Computed values

When Pt3S2Se2Te2 (space group Cm) is calculated with HSE06+D3(BJ), the near-Fermi-level density of states (DOS, window half-width ≈ 0.4 eV) is 0.172 states/eV per atom. We ran GGA-PBEsol on Cu2NiAsS4 (space group I-42m) and found that its compression modulus is 87 GPa. We ran HSE on Ge_In (site 4 of 6) in Au₅Ag₂In₆Sb₂ (space group P1) (1 in 12) and found that its near-Fermi-level density of states (DOS, window half-width ≈ 0.4 eV) is 0.281 states/eV per atom. When Va_O[0] in RbAgO₂ (space group Pmmm) (32-atom cell) is calculated with r²SCAN, the theoretical largest eigenvalue gap in the neighborhood of the Fermi level is 0.741 eV and the theoretical electronic gap between occupied and empty levels is 0.741 eV. When PtCuAl6 (space group P4/mmm) is calculated with GGA-PBEsol, the near-Fermi-level density of states (DOS, window half-width ≈ 0.4 eV) is 0.359 states/eV per atom. We ran HISS+SOC on the (110) SrGaBi surface (space group Pnma) (8.4 Å film) and found that its near-Fermi-level density of states (DOS, window half-width ≈ 0.2 eV) is 0.177 states/eV per atom. When a (11-20) film of Ti2InN (about 9 Å thick (on the ordered crystal's own axes), with Ga for the outermost In) is calculated with r²SCAN, the vacuum work function is 3.46 eV. We ran GGA-PBEsol on O_N in Co₃N (space group P6₃22) (1 in 6) and found that its energy of substitution is -0.02 eV. When H_O (4-fold site) in ferroelectric orthorhombic HfO₂ (1 in 16) is calculated with GGA-PBEsol, the total magnetic moment per cell is 1 μB and the largest on-site spin moment is 0.088 μB. When C_S[0] in V₄ZnC₂S (space group P6̄m2) (32-atom cell) is calculated with r²SCAN, the mean outward relaxation of the nearest neighbours around the defect is -0.168 angstrom and the displacement d_max of the most displaced host atom is 0.168 angstrom. When Ge_C (site 1 of 2) in Y₂C₃N₆ (space group C2/m) (1 in 9) is calculated with SevenNet-l3i5 (machine-learned potential), the energy of substitution is 3.05 eV. We ran GGA-PBEsol on the (110) YZrZn₂ surface (space group Fm3̄m) (7.2 Å film) and found that its vacuum work function is 3.77 eV. When the (110) NbPd₃Zn₂ surface (space group P4/mmm) (8.0 Å film) is calculated with HSE (remark: doubtful: it includes the strain energy of another functional's geometry), the surface energy σ is 1.70 J/m2. When the (112̄0) Cr₂SbTe₆ surface (space group P3̄1m) (10.5 Å film) is calculated with HSE (remark: not the ground state), the magnetization M is 0.52 μB/atom. When Nᵢ[0] in Ti₂Ni (space group I4/mcm) (24-atom cell) is calculated with HISS, the near-Fermi-level density of states (DOS, window half-width ≈ 0.4 eV) is 0.761 states/eV per atom. We ran SOGGA11 on As₂S₅ (space group Fdd2) (remark: doubtful: it relaxed to a cell whose proportions differ from the given one's by over 8%) and found that its formation energy per atom is 0.02 eV/atom. Experiment gives As2S5 (amorphous) a formation enthalpy of -34.76 kcal/mol (298 K). When In_Al in MgZnGaAl₂ (space group I4mm) (1 in 10) is calculated with r²SCAN, the near-Fermi-level density of states (DOS, window half-width ≈ 0.4 eV) is 0.215 states/eV per atom. When the (100) LaPtGe₃ surface (space group P2/m) (12.7 Å film) is calculated with OFR2, the vacuum work function is 4.03 eV. When the (100) MoAs₂ surface (space group Cmc2₁) (9.7 Å film) is calculated with MS1, the near-Fermi-level density of states (DOS, window half-width ≈ 0.2 eV) is 0.670 states/eV per atom. When the (101̄0) RuB surface (space group P6₃/mmc) (9.8 Å film) is calculated with SevenNet-l3i5 (machine-learned potential), the surface energy σ is 2.21 J/m2. We ran r²SCAN on the (100) surface of HfTi2O (space group Cmmm) (6.9 Å film) and found that its vacuum work function is 4.02 eV. We ran DFT-LDA on the (100) Ag₃Sn surface (space group I4/mmm) (8.4 Å film) (remark: doubtful: the k-mesh, or the interpolation on it, may be too coarse) and found that its near-Fermi-level density of states (DOS, window half-width ≈ 0.2 eV) is 0.417 states/eV per atom. When Be_Mg in chalcopyrite MgGeAs₂ (1 in 10) is calculated with PET-OMAD-S (machine-learned potential), the energy of substitution is 0.71 eV. When PtNi₃ (space group R3̄m) is calculated with HISS, the magnetization M is 0.82 μB/atom. When Ni0.75Pt0.25 (alloy) is measured, the saturation moment per atom is 0.44 μB. When the (001) LiLaGe₂ surface (space group Pnma) (21.5 Å film) is calculated with r²SCAN+SOC, the near-Fermi-level density of states (DOS, window half-width ≈ 0.2 eV) is 0.232 states/eV per atom. We ran GGA-PBEsol on the (100) surface of ScMo5 (space group C2/m) (14.3 Å film) and found that its vacuum work function is 4.08 eV. We ran GGA-PBEsol on Pd₆Te₅S (space group R32) and found that its near-Fermi-level density of states (DOS, window half-width ≈ 0.4 eV) is 0.523 states/eV per atom and its energy of mixing ΔE_mix (reference states: PdTe and PdS, both in space group P63/mmc) is 26.23 meV/atom. We ran GGA-PBEsol on La_Y in YAuSi (space group P6₃mc) (1 in 8) and found that its unit-cell edge length a is 4.260 angstrom, its c-axis length is 7.758 angstrom, its average nearest-neighbor distance at the 12-coordinate dopant site is 3.183 angstrom and its relative change in mean atomic volume is 1.729 %. When Al_Ga in CaAg₃Ga₂ (space group P6/mmm) (1 in 12) is calculated with r²SCAN, the near-Fermi-level density of states (DOS, window half-width ≈ 0.4 eV) is 0.370 states/eV per atom. We ran vdW-DF-C09 on a neutral vanadium antisite on the Au site in V₂NiAu (space group P4/mmm) (32-atom cell) and found that its near-Fermi-level density of states (DOS, window half-width ≈ 0.4 eV) is 1.113 states/eV per atom. We ran HSE on the (010) Zr₄Co surface (space group Ibam) (6.3 Å film) (remark: doubtful: it includes the strain energy of another functional's geometry) and found that its surface energy σ is 1.65 J/m2. We ran r²SCAN on a neutral Nb interstitial in Ta2Nb6AsP7 (space group Pm) (32-atom cell) and found that its displacement d_max of the most displaced host atom is 1.593 angstrom.